Ca₂SrBr₆ (space group P-62m) was studied in GGA-PBEsol, where its minimum optical phonon frequency ω_min at the Γ point (imaginary modes negative) equals -67.52 cm⁻¹, its direction-averaged optical dielectric constant equals 4.126, its mean long-wavelength refractive index equals 2.031 and its birefringence (ne − no) equals -0.010.
titanium orthosilicate (space group Cmmm) was studied in r²SCAN, where its minimum optical phonon frequency ω_min at the Γ point (imaginary modes negative) equals 122.9 cm⁻¹.
Within MACE-MPA-0 (machine-learned potential), BaHgIn₃ (space group I-4m2) is found to have a minimum optical phonon frequency ω_min at the Γ point (imaginary modes negative) of 17.48 cm⁻¹.
Within r²SCAN, Zn₆SeSTe₄ (space group I222) (-0.8% biaxial strain in the (010) plane) is found to have a minimum optical phonon frequency ω_min at the Γ point (imaginary modes negative) of 51.25 cm⁻¹.